Crystal & Space group & Case & Functional & Remark & Result \\
\hline
TlCuO$_{2}$ & R-3m, rhombohedral & P = 6 GPa & PBE & - & avg. Fermi velocity v$_{F}$ 2.131 10⁵ m/s; spin polarization around the Fermi energy 31.21 % \\
ZrN & P6$_{3}$/mmc, hexagonal & - & PBEsol & doubtful & avg. Fermi velocity v$_{F}$ 4.774 10⁵ m/s \\
GaAlNAs & R3m & - & rSCAN & doubtful & avg. Fermi velocity v$_{F}$ 6.143 10⁵ m/s \\
InCu & P-3m1, trigonal & using the AuIn cell parameters & TPSS & doubtful & avg. Fermi velocity v$_{F}$ 8.584 10⁵ m/s \\